Simulation summary

compound, system, method, remark, result
adsorbed CH3CH2I on Me-amd-precovered (2.5 nm⁻²) Ir(111), "1.61 nm² cell, Me-amd: N,N'-dimethylacetamidinate", RPBE//rev-vdW-DF2, the same calculation in rev-vdW-DF2 missed its lab check on clean surfaces, "surface binding energy of the adsorbate, Eb (negative if bound) 0.46 eV"
N2 adsorbed on Rh(111) precovered with 1.3 hfac per nm², "1.57 nm² cell, hfac: hexafluoroacetylacetonate", optB88-vdW//rev-vdW-DF2, the same calculation in rev-vdW-DF2 missed its lab check on clean surfaces, "surface binding energy of the adsorbate, Eb (negative if bound) -0.72 eV"
H2O on Ru(0001) with 6.9 preadsorbed Cl atoms per nm², 1.02 nm² cell, RPBE//rev-vdW-DF2, the same calculation in rev-vdW-DF2 missed its lab check on clean surfaces, "surface binding energy of the adsorbate, Eb (negative if bound) -0.17 eV; ΔE_ads relative to the clean surface (positive = weaker adsorption) 0.00 eV"
N2H4 on Mo(321) with 7.2 preadsorbed Cl atoms per nm², 1.11 nm² cell, r2SCAN+rVV10//rev-vdW-DF2, the same calculation in rev-vdW-DF2 missed its lab check on clean surfaces, "surface binding energy of the adsorbate, Eb (negative if bound) -1.94 eV; ΔE_ads relative to the clean surface (positive = weaker adsorption) 0.11 eV"
adsorbed Ru(CO)5 on the Al-terminated (100) surface of RuAl at a preadsorbed Al coverage of 14.9 atoms nm⁻², 1.61 nm² cell, r2SCAN+rVV10//rev-vdW-DF2, the same calculation in rev-vdW-DF2 missed its lab check on clean surfaces; an adsorbed state may be short-lived; the layer is metastable, "surface binding energy of the adsorbate, Eb (negative if bound) -2.79 eV; ΔE_ads relative to the clean surface (positive = weaker adsorption) -0.49 eV"